Simulation summary

## aqueous scission of the silicon–nitrogen bond in SiF3-NHBH2 (a molecular model for SiBN) by HF in the presence of H3O⁺, explicit solvation by 3 extra waters, 1 molar etchant in preassociated form, associative channel
ωB97M-V/SMD//B3LYP-D4 results
remark: this method missed its lab check
electronic energy of the post-reaction complex with respect to the separated reactants: -106.8 kJ mol⁻¹

## cubic yttrium oxide, complex formed by a F-on-O substitution and a Si-on-Y substitution, charge -2, on the Y site with 6 O at 2.25 to 2.33 Å, atom: Si with 2 O at 1.77 to 1.79 Å, part of the defect
HSE06 ΔSCF on r2SCAN geometries results
remark: such values missed their lab check; the frozen core may make Si's shifts 10 to 20% too large
Si 2p core-level shift with respect to Si_Y in the +1 charge state: -3.99 eV

## aqueous cleavage of the Si-O bond of SiF-O at a bridgehead of the cage Si(OSiH2O)3SiH (a cluster model of SiO2) by HF, 3 extra explicit H2O, [etchant] = 1 M, associative pathway
PBE0-D3(BJ)/SMD//B3LYP-D4 results
remark: this method missed its lab check
Δ‡G at 25 °C (greatest increase from the reactants or any preceding local minimum): 60.4 kJ mol⁻¹
log10(k_Eyring/s⁻¹) per bond at 25 °C with 1 mol/L etchant: 2.2

## α-cristobalite SiO2(101) with a single-silanol surface concentration of 4.9 × 10¹⁴ cm⁻², reaction Al-O-H* + InMe3 → Al-O-InMe2* + CH4 (next cycle's ligand exchange; following O-H* + AlMe3 → O-AlMe2* + CH4 and then O-AlMe2* + H2O → O-AlMe(OH)* + CH4 and then O-AlMe(OH)* + H2O → O-Al(OH)2* + CH4; the grafted Al is bonded to one O and one OH of the surface), slab area 1.63 nm² per cell
r2SCAN+rVV10 results
remark: not checked against measurements; the reference surface relaxed to a lower form; the starting fragment isn't quite the equation's
ΔE_ads of the pre-reaction complex (negative when bound): -1.16 eV
energy of the separated products relative to the separated reactants: -2.06 eV
net energy change for adsorption plus surface reaction, starting from separated reactants and excluding product desorption: -2.28 eV
energy required to desorb the gaseous product: 0.22 eV

## otherwise H-covered 2×1 surface of 3C-SiC(001), reaction H(g) + NH2* → NH* + H2(g) (abstraction by a radical) at a surface Si atom, H* on an Si next to the site, 1.52 nm² cell
r2SCAN+rVV10 results
remark: this method missed its lab check on barriers; an electron probably moves on adsorption; the surface has already gained unpaired spins
transition-state energy relative to the adsorbed state: 1.09 eV

## Sb_4 cluster supported on a MoSe2 monolayer, lowest-energy structure lying parallel to the surface
r2SCAN+rVV10 results
shortest Sb-Sb bond length in the cluster: 2.77 angstrom
shortest bond length to surface Se: 3.62 angstrom
total Bader charge of the cluster: 0.12 e
Σm_Hirshfeld over the cluster atoms (spin only): 0.0 μ_B
adhesion energy of the cluster to the support, without cluster relaxation energy (positive = attractive): 0.73 eV

## an O vacancy near the interface of SiO2 on the polar faces of Al0.25Ga0.75N, 4.7 Å into the amorphous SiO2 from interface 2, the N face, (000-1), of Al0.25Ga0.75N against SiO2, at a site bonded to 2 Si
hybrid DFT (HSE06) results
remark: one site in one model; its rebonding leaves an atom further out short of a bond; this method missed its lab check
E(+2/0) − EV, with EV of Al0.25Ga0.75N: 1.49 eV
CTL (+2/0) depth below the Al0.25Ga0.75N CBM: 2.23 eV
(+2/0) charge transition level above the VBM of amorphous SiO2: 2.32 eV
(+2/0) charge transition level below the CBM of amorphous SiO2: 5.15 eV

## CoSi2 [Fm-3m], cleavage through a sheet of O on Si sites in the (111) plane, fluorite-type structure, 2.05 O per nm² or 1 per 4 primitive cells of the plane, neutral cell, cut between atomic planes 1.53 Å apart, with Si outermost on both sides
r2SCAN+rVV10 on r2SCAN geometries results
remark: not checked against measurements; r2SCAN probably overstates the clean faces' magnetism
change in the work of rigid separation from the pure host value, per oxygen atom: -1.63 eV
peak cohesive stress in unrelaxed cleavage, approximated by the stress at r2SCAN's peak-stress opening: 26.6 GPa
relative change in peak traction compared with the pure crystal, estimated at the r2SCAN peak opening: -16.4 %